| Crystal | Space group | Case | Theory | Remark | Energy of formation [eV] |
|---|---|---|---|---|---|
| Pb4SSe3 | P21/m | neutral vacant selenium site (VSe) (site 3 of 3), 32-atom cell, from the pure elements | r2SCAN+rVV10+SOC | - | 2.26 |
| ScIr6Si4 | P-6m2 | neutral vacant iridium site (VIr) (11-fold site), 33-atom cell, from the pure elements | r²SCAN | - | 1.75 |
| BaRhO6I | P312 | neutral hydrogen in an interstitial position (H_i), 27-atom cell, from the pure elements | HSE | doubtful: it includes the strain energy of another functional's geometry | 0.31 |
| CsCu4S3 | P4/mmm | neutral vacant cesium site (VCs), 32-atom cell, from the pure elements | GGA-PBEsol | - | 2.35 |
| Cu3SiTe4 | I-42m | neutral Si vacancy, 32-atom cell, from the pure elements | PET-OMAD-S (machine-learned potential) | - | 1.69 |
| YAu3Ga2 | P-1 | neutral interstitial gallium (Ga_i), 24-atom cell, from the pure elements | r²SCAN | doubtful: it includes the strain energy of another functional's geometry | 0.98 |
| Hf2ZrS4Se2 | P-3m1 | neutral Zr-on-Hf antisite, 36-atom cell, from the pure elements | PET-OMat-S+D3(BJ) (machine-learned potential) | - | 0.10 |
| La4Cu3S4O4 | Fmm2 | neutral vacant oxygen site (VO) (site 2 of 2), 30-atom cell, from the pure elements | r2SCAN+rVV10 | - | 3.47 |